Hg₂InAlCl₄ (mercury indium aluminum chloride) (space group Cm) was studied in HISS, where its calculated minimum direct energy gap equals 1.224 eV.
Cd₂SnO₄ (cadmium tin oxide) (space group Pbam) (uniaxial strain ∥ [001]: +1.5%) was studied in GW (G₀W₀@HSE06), where its calculated minimum direct energy gap equals 2.181 eV.
Within WC, SrPbN2 (space group I-42d) is found to have a calculated minimum direct energy gap of 0.344 eV.
In3Al2GaN6 (space group C2/m) was studied in HISS, where its calculated minimum direct energy gap equals 3.383 eV and its hole effective mass (harmonic mean over directions) equals 0.538 m_e.
intermetallic NaCaBi (space group F4̄3m) was studied in DFT-HSE06, where its calculated minimum direct energy gap equals 1.567 eV.
Within DFT (LDA), SrCu2SiS3Se (space group P1) is found to have a calculated minimum direct energy gap of 1.542 eV.
CdSiP2 (space group I-42d) (-1.5% biaxial strain in the (001) plane) was studied in r2SCAN0, where its calculated minimum direct energy gap equals 2.971 eV. Experiment gives unstrained CdSiP2 (chalcopyrite, I-42d) a smallest direct gap of 2.75 eV (300 K, A, B, C transitions unresolved, electroreflectance).
MgZn₅O₆ (magnesium zinc oxide) (space group P3̄m1) was studied in HSEsol, where its calculated minimum direct energy gap equals 3.114 eV.
Sr₂GeO₄ (space group I4/mmm) ((001) in-plane biaxial strain of +0.5%) was studied in HSEsol, where its calculated minimum direct energy gap equals 4.816 eV.
Within DFT-HSE06, TeO₃ (space group R3̄c) ((0001) biaxial strain, ε∥ = +2.4%, ε⊥ = 0) is found to have a calculated minimum direct energy gap of 2.597 eV.
NBrCl (space group P1̄) ((100) in-plane biaxial strain of +1.6%) was studied in evGW@r2SCAN, where its calculated minimum direct energy gap equals 5.529 eV.
Within DFT-HSE06, Na2PbHgCl6 (space group R3) (+0.75% uniaxial strain along [1-100]) is found to have a calculated minimum direct energy gap of 3.763 eV.
Within DFT-r2SCAN, Ga₄C₂SSe (space group I4̄) is found to have a calculated minimum direct energy gap of 1.778 eV.
Within r2SCAN+D3(BJ), α-PbO2-type CaCl₂ is found to have a calculated minimum direct energy gap of 6.294 eV. In experiments on CaCl2 (Pnnm), the band gap is 10.5 eV (single crystal, XPS and quantum yield).
Within DFT-HSE06, V4Co4SiGe3 (space group P-43m) (at 8 GPa) is found to have a calculated minimum direct energy gap of 1.982 eV.
CdHgZn₅O₇ (cadmium mercury zinc oxide) (space group R3m) was studied in DFT-HSE06, where its calculated minimum direct energy gap equals 0.944 eV and its hole effective mass (harmonic mean over directions) equals 0.992 m_e.
Rb₂KIrO₆ (rubidium potassium iridium oxide) (space group Fm3̄m) was studied in GW (G₀W₀@r2SCAN), where its calculated minimum direct energy gap equals 2.046 eV and its median energy of optical transitions equals 3.611 eV.
Within RS-DDH, Rb2KInBr4 (space group P2/m) is found to have a calculated minimum direct energy gap of 5.184 eV.
Within rVV10, SrPbZn₂O₂S₂ (space group P3m1) is found to have a calculated minimum direct energy gap of 2.081 eV.
Within DFT-r2SCAN, CsKCd₂SPo₂ (space group Cm) ((001) in-plane biaxial strain of +3.6%) is found to have a calculated minimum direct energy gap of 1.325 eV.
Within mTASK, HfTiO4 (space group P21/m) is found to have a calculated minimum direct energy gap of 4.785 eV.
Within DFT-r2SCAN, TiSiC₂ (space group R3m) (uniaxial strain ∥ [0001]: -0.5%) is found to have a calculated minimum direct energy gap of 1.665 eV.
Within TASK, HfTiN₂O (space group I4mm) is found to have a calculated minimum direct energy gap of 2.102 eV.
MgHfSiO₅ (space group Cc) (at a pressure of 8 GPa) was studied in DFT-r2SCAN, where its calculated minimum direct energy gap equals 5.251 eV.